crystal, symmetry, case, functional, remark, result
Ir₂Pt₂GeSi, P3m1, -, r²SCAN, -, DOS within ~0.2 eV of EF 0.456 states/eV per atom
InGaBiCl, P3m1, -, LDA (VWN), -, DOS within ~0.2 eV of EF 0.335 states/eV per atom
tantalum diselenide, -, "sheet, biaxially strained in plane by +1.2%", PBE+SOC, -, DOS within ~0.2 eV of EF 0.754 states/eV per atom
Ru-Ir-Ag-Cu compound RuIrAgCu, P3m1, -, LDA, -, DOS within ~0.2 eV of EF 0.806 states/eV per atom; average electron speed at the Fermi level 4.497 10⁵ m/s
L12 TiPd3, Pm-3m, on the lattice of FePd3, PBE, doubtful, DOS within ~0.2 eV of EF 0.338 states/eV per atom
Na₄PNF₂, P3m1, -, PBE+D3, -, DOS within ~0.2 eV of EF 0.189 states/eV per atom
gold lead tin oxide Au₂PbSnO₄, P3̄m1, -, r²SCAN, -, DOS within ~0.2 eV of EF 0.353 states/eV per atom
TaWS₂Se₂, -, "sheet, uniaxial strain of -1.6% in the sheet plane, transverse to the shortest primitive vector", PBE, -, DOS within ~0.2 eV of EF 0.449 states/eV per atom; energy difference ΔE with respect to the unstrained lattice 3.072 meV atom⁻¹; 2D uniaxial stress σ (positive in tension) -1.838 N/m
tin germanide SnGe, Fmmm, -, WC, -, DOS within ~0.2 eV of EF 0.405 states/eV per atom; average electron speed at the Fermi level 8.799 10⁵ m/s
Re₃S₄Se₂, -, sheet, PBEsol, -, DOS within ~0.2 eV of EF 0.420 states/eV per atom
Hf₃CN₂, P3̄m1, -2% strain applied along the [0001] axis, LDA, -, DOS within ~0.2 eV of EF 0.261 states/eV per atom; energy difference ΔE with respect to the unstrained lattice 5.849 meV atom⁻¹; uniaxial stress σ (positive in tension) -8.305 GPa
NbMoS₃Se, -, "sheet, uniaxial ε = +0.75% along the shortest lattice translation", r2SCAN+rVV10, -, DOS within ~0.2 eV of EF 0.409 states/eV per atom